Q: What does r2SCAN meta-GGA give for MoSn15Ge16Si31N (001) [P1, #1]?
A: The surface energy is 0.94 J/m².

Task: estimate the r2SCAN, against HSE06's band edges result for interstitial H in Be12GeSi8B3C9N3 [P63cm].
Answer: defect's donor level, below the conduction-band bottom 1.18 eV, defect's deepest level, from the nearer band edge 0.98 eV, defect's acceptor level, above the valence-band top 0.98 eV and formation energy of interstitial H⁺ at the valence-band top 1.57 eV

Q: What does r2SCAN meta-GGA give for PrAcAl2O6 [R32, #155]?
A: The density is 7.73 g/cm³ and the energy above competing phases is 14 meV/atom.

Task: estimate the r2SCAN meta-GGA result for the (201) surface of Ni4OsPt10Zn [P4/mmm].
Answer: surface energy 2.03 J/m²

Q: What does HSE06 hybrid DFT give for AlNbCl8 [Cmcm]?
A: The calculated least direct gap is 3.29 eV and the calculated band gap with spin-orbit coupling is 3.24 eV.

Q: What does an optimally tuned hybrid (PBE-based) give for Sr6HfO8 [Fm-3m, #225]?
A: The tuned share of exact exchange at short range is 28.5 % and the spread of the Wannier function that it's tuned on is 1.30 Å².

Task: estimate the r2SCAN+rVV10 result for Cd2Ni(BF4)2F6 [P-3, #147].
Answer: formation energy -2.56 eV per atom

Task: estimate the r2SCAN meta-GGA result for MnAl2SnN4 [I-4, #82].
Answer: largest atomic moment 3.88 μB, magnetisation 0.00 T and lead of parallel spins over the best other order -24 meV per magnetic atom

Q: What does r2SCAN+rVV10 give for Ga4Al2SbAs5 [P3m1, #156]?
A: The net magnetic moment is 0.00 μB per atom.

Task: estimate the r2SCAN+rVV10 result for Ca3Sn2As2Se2 [R-3m, #166].
Answer: shear modulus 29 GPa and Young's modulus 71 GPa

Task: estimate the r2SCAN+U result for Pd3Ti2Ta2O12 [C2/m, #12].
Answer: mass that the first step gives off as O2 5.0 %

Task: estimate the r2SCAN meta-GGA result for yttrium oxytungstate (Y2WO6) [P2_12_12_1, #19].
Answer: calculated band gap 3.91 eV

Task: estimate the DD-r2SCANH with spin-orbit coupling result for ordered Ga0.5Al0.5F3 [R-3, #148].
Answer: calculated band gap 13.12 eV

Task: estimate the r2SCAN+rVV10 result for As2SeS2 [C2/m, #12].
Answer: volume 22.8 Å³ per atom

Task: estimate the r2SCAN meta-GGA result for NaLaZr2O6 [Pmc2_1, #26].
Answer: formation energy -3.50 eV per atom

Task: estimate the r2SCAN meta-GGA result for the (001) surface of Sc15Zr21B4C36 [P4mm].
Answer: surface energy 1.25 J/m²

Q: What does r2SCAN meta-GGA give for BaFeN2 [Cmce]?
A: The shear modulus is 25 GPa and the Young's modulus is 68 GPa.

Q: What does r2SCAN+U give for Li4WO5 [P-1]?
A: The density is 5.46 g/cm³ and the energy above competing phases is -48 meV/atom.

Task: estimate the r2SCAN meta-GGA result for Mg14W14N28H [P-6, #174].
Answer: volume 9.6 Å³ per atom

Task: estimate the DFT (PBEsol) result for Mg2Cu3Be [P6_3/mmc, #194].
Answer: bulk modulus 102 GPa

Task: estimate the r2SCAN+rVV10 result for ZnInPS [R3m].
Answer: net magnetic moment 0.00 μB per atom

Q: What does HSE06+D3 give for HgCdTeSe [R3m, #160]?
A: The net magnetic moment is 0.00 μB per atom.

Task: estimate the r2SCAN meta-GGA result for NiPtGe2 [Pmn2_1, #31].
Answer: volume 15.0 Å³ per atom

Task: estimate the r2SCAN+U result for Ruddlesden–Popper Sr2FeO3F.
Answer: bulk modulus 109 GPa

Task: estimate the r2SCAN meta-GGA result for Hf2As [Pnnm, #58].
Answer: density 12.23 g/cm³, energy above competing phases -14 meV/atom, cohesive energy 6.10 eV/atom and states at Fermi level 0.51 per eV per atom

Task: estimate the RPBE result for Ta6In3C4 [P-6m2, #187] (compare: mixture).
Answer: volume in RPBE 15.29 Å³ per atom and formation energy in RPBE -0.395 eV per atom

Task: estimate the HSE06 hybrid DFT result for Ba2U2O7 [Fd-3m].
Answer: calculated least direct gap 2.26 eV

Task: estimate the r2SCAN meta-GGA result for ScMoN2 [Pnma, #62] (non-spin-polarized).
Answer: formation energy -1.37 eV per atom

Q: What does r2SCAN+rVV10 give for Li3MgBeAl7Sb4Te8 [P1, #1]?
A: The bulk modulus is 41 GPa.

Task: estimate the a calculation of effective masses (r2SCAN on HSE06's structure, without spin-orbit coupling) result for sodalite-type tetracalcium trialuminate.
Answer: density-of-states mass of the electrons 0.48 mₑ, density-of-states mass of the holes 36.36 mₑ, electrons' least distance to the next band, among the states near their edge 2.27 eV, electron mass in the lightest direction 0.48 mₑ, electron mass in the heaviest direction 0.48 mₑ and distance from the electrons' edge to the other spin's 0.00 eV

Task: estimate the r2SCAN meta-GGA result for the (121) surface of Hf4AsN4Te [P2/c].
Answer: work function 4.94 eV

Q: What does r2SCAN meta-GGA give for beta-Nb2N [P-31m]?
A: The shear modulus is 135 GPa and the Young's modulus is 348 GPa.